rhombohedral ordered In0.4Al0.6As0.8Sb0.2 (R3m) was studied in PET-OMat-S (machine-learned potential), where its cell volume per atom equals 27.2 A^3/atom. Within PBE, the (11-20) surface plane of CuPt-ordered InAs0.5Sb0.5 (R3m) (thickness t = 6.8 Å) is found to have a ⟨d_NN⟩ of 2.721 angstrom, a slab thickness between the outermost nuclei of 5.268 angstrom and a minimum interatomic distance of 2.651 angstrom. Within PBEsol, orthorhombic MnFePtNi9 (Amm2) is found to have an enthalpy of formation of -0.06 eV per atom. Within revPBE, Ge substituting for In (next to 1 Bi and 3 Sb) in In3SbBi2 (P3m1) (8.33% Ge) is found to have an average DOS within approximately ±0.4 eV of the Fermi level of 0.172 states/eV per atom. A neutral Ge vacancy (site 2 of 4) in Ge2Si (P-1) (24-atom cell) was studied in rSCAN, where its calculated gap between the highest occupied and lowest unoccupied levels equals 0.000 eV. Within HSE06@PBE, the (110) surface plane of monoclinic K3GaP2 (C2/c) (thickness t = 7.3 Å) is found to have a calculated bandgap energy of 1.81 eV. Within PBE, the (100) surface plane of ε-dititanium nitride (P4_2/mnm) (thickness t = 12.3 Å) (remark: doubtful: it includes the strain energy of another functional's geometry) is found to have a surface formation energy of 2.76 J m-2. A substitutional molybdenum impurity at the niobium site in rhombohedral ordered LiTa0.5Nb0.5O3 (R3) (substituted fraction x = 1/4) was studied in PBEsol (remark: doubtful), where its net μ_spin per cell equals 0.998 μ_B and its maximum spin magnetic moment on a single atom equals 0.679 μ_B. A (110) film of KCl (muriate of potash) (≈8 Å thick, K → Rb substitution at the outermost K sites) was studied in PBE+D3(BJ), where its valence band maximum below the vacuum level equals 5.01 eV. monoclinic CdTiCl6 (C2) was studied in PBE+D3(BJ), where its Hill shear modulus equals 6.03 GPa, its polycrystalline Young's modulus (Hill) equals 15.73 GPa and its ν_H equals 0.305. triclinic ordered InGa0.5Al1.5PN2 (P1) was studied in PBE, where its directionally averaged hole effective mass (harmonic mean) equals 0.686 m₀ and its In2GaAl3N6–In2GaAl3P6 mixing energy (P31m endmembers as reference) equals 90.55 meV per atom. Within PBEsol, the (110) surface plane of tetragonal WGeSi (I4mm) (thickness t = 9.2 Å) is found to have a surface formation energy of 2.22 J m-2. Hg substituting for Al in CuAlSi2O6 (C2/c) (1 in 4) was studied in PBEsol (remark: doubtful: the moment doesn't fit the electron count, so bands are partly filled on this k-mesh), where its net μ_spin per cell equals 0.875 μ_B and its maximum spin magnetic moment on a single atom equals 0.332 μ_B. Within LDA, a (110) film of KNaH2 (about 10 Å thick ({100} on the underlying cubic axes), with Tl for the outermost K) is found to have a calculated direct gap E_g,dir of 1.500 eV. The (311) surface plane of Al (aluminium) (thickness t = 10.9 Å) was studied in PW91, where its average DOS within approximately ±0.2 eV of the Fermi level equals 0.441 states/eV per atom. Within PBE+D3(BJ), monoclinic NbOBrI (C2) is found to have an average interlayer distance d of 6.915 angstrom.